the reaction MoHCp2* → MoH(Cp)* + (Cp)* on Mo(110) by optB88-vdW//rev-vdW-DF2 (remark: this method puts whole depositions too far uphill) => surface reaction energy ΔE, each adsorbate in its own cell -0.24 eV
amorphous WO3 slab with a surface OH density of 4.1 per nm², modeling the native oxide on tungsten, trimethoxy(propyl)silane adsorbed, 1.46 nm² cell, gas at 10 Pa by transition-state theory on HSE06-D3(BJ)//r2SCAN+rVV10 (remark: not checked against measurements; one patch of a glass that a learned potential made) => log10 of the equilibrium site occupancy (fraction of sites) by the intact molecule at 250 °C, neglecting reactions -4.9
•C≡Si3 center with H added close to the SiO2/4H-SiC{0001} interface, 0.9 Å into the 4H-SiC from interface 2, the C face, (000-1), of 4H-SiC against SiO2 by DFT-r2SCAN (remark: one site in one model; a lower structure may be missing; the same calculation in HSE06 missed its lab check) => binding energy (positive if bound) relative to interstitial H 7.0 Å into the 4H-SiC (Fermi level at the VBM of 4H-SiC) 3.07 eV, binding energy (positive if bound) relative to interstitial H 7.0 Å into the 4H-SiC (Fermi level at mid-gap of 4H-SiC) 4.37 eV, binding energy (positive if bound) relative to interstitial H 7.0 Å into the 4H-SiC (Fermi level at the CBM of 4H-SiC) 2.10 eV
hydrogenated amorphous silicon carbon nitride (SiCN:H) with 39 at.% H (model composition Si36N22C28H54), reaction Si-CH3 + HBr → Si-Br + CH4 of one molecule with one Si-CH3 bond, at one 1.88 Å bond picked for a low transition state, with the attacked Si bonded to 1 N and 3 C, and the leaving C to 3 H and 1 Si at angles of 106°, 112° and 116° to the bond by PBE0-D3(BJ) on r2SCAN+rVV10 geometries (remark: the same calculation in r2SCAN+rVV10 missed its lab check on reaction energies; the glass is a bond-switching model) => E(reacted glass) + E(gas-phase by-product) − E(pristine glass) − E(gas-phase reactant) -1.16 eV
amorphous-phase Al2O3, reaction Al-O + HF → Al-F + H-O of one molecule with one Al-O bond, at one 1.85 Å bond picked for a low transition state, with the attacked Al bonded to 5 O, and the leaving O to 3 Al at angles of 92° and 145° to the bond by r2SCAN+rVV10 (remark: not checked against measurements; a learned potential made the glass; the search is unsure in glasses with a metal) => energy of the pre-reaction complex relative to the gas-phase molecule and the bare glass -0.55 eV
reaction Al(C2H5)(EtCp)* → Al(EtCp)* + C2H5* on Al/Ni-terminated NiAl(110) by optB88-vdW//rev-vdW-DF2 (remark: the same calculation in rev-vdW-DF2 missed its lab check) => ETS − EIS, with the adsorbed reactant as initial state 0.27 eV
freestanding (101)-oriented tetragonal Hf0.5Zr0.5O2 (P42/nmc) thin film with a thickness of 5 cation layers, indexed on a 3.6 × 3.6 × 5.2 Å cell, Hf and Zr in alternate planes, with 2 × (O replaced by 2 F) on each face per 45 Å² cell by one-shot HSE06 on r2SCAN+rVV10 orbitals and geometries (remark: not checked against measurements) => γ_surf (mean of both faces, relative to the crystal and free HF and H2O at 0 K) -0.31 J/m^2, relative energy (references: monoclinic P21/c bulk, free HF and free H2O, 0 K) 39.2 meV per cation, total energy of the corresponding bulk phase relative to the bulk m-phase (P21/c) 125.9 meV per cation, reaction energy relative to the bare film per O replaced by 2 F, consuming HF and releasing H2O (negative if favorable) -2.094 eV, IP − IP_bare (each from the bulk valence band edge and averaged over both faces) 1.53 eV
N on O's site near the interface of amorphous SiO2 on amorphous InGaZnO4 (model 2), 1.8 Å into the amorphous SiO2 from interface 1 by TASK (remark: one site in one model; the same calculation in HSE06 missed its lab check) => trap energy ET − EV for the +2/+1 transition, with respect to the a-InGaZnO4 valence band 0.00 eV, trap energy ET − EV for the +1/0 transition, with respect to the a-InGaZnO4 valence band 0.36 eV, trap energy ET − EV for the 0/-1 transition, with respect to the a-InGaZnO4 valence band 1.62 eV
Ca–Te pair (neutral atoms, isolated), lowest electronic state found, relative to the separate atoms by scalar-relativistic MP2 (remark: not checked against measurements) => E_int at R = 1.2 Å 85.03 eV, E_int at R = 1.3 Å 58.10 eV, E_int at R = 1.4 Å 39.58 eV, E_int at R = 1.5 Å 27.28 eV, E_int at R = 1.6 Å 19.12 eV, E_int at R = 1.8 Å 8.164 eV
decomposition of chemisorbed or physisorbed CH3C(CH)O to surface-bound CH3CCH and O on Al/Rh-terminated RhAl(110) by optB88-vdW//rev-vdW-DF2 (remark: the same calculation in rev-vdW-DF2 missed its lab check) => ETS − EIS, with the adsorbed reactant as initial state 0.81 eV
gaseous SrCl, name: strontium monochloride by binary-encounter-Bethe (BEB) theory on Hartree-Fock orbitals with an ωB97M-V threshold (remark: not checked against measurements) => electron-impact total ionization cross section (TICS) at 50 eV 8.99 Å², electron-impact total ionization cross section (TICS) at 70 eV 8.43 Å², electron-impact total ionization cross section (TICS) at 100 eV 7.45 Å², electron-impact total ionization cross section (TICS) at 200 eV 5.21 Å², electron-impact total ionization cross section (TICS) at 500 eV 2.79 Å², electron-impact total ionization cross section (TICS) at 1000 eV 1.63 Å²
a free-standing (101) film of 8 cation layers cut from polar orthorhombic (Pca21) HfO2, polar axis c, with 1 × (O replaced by 2 Cl) on each face per 36 Å² cell, faces named by its polarization as cut by one-shot HSE06 on r2SCAN+rVV10 orbitals and geometries (remark: not checked against measurements) => total energy of the corresponding bulk phase relative to the bulk m-phase (P21/c) 71.9 meV per cation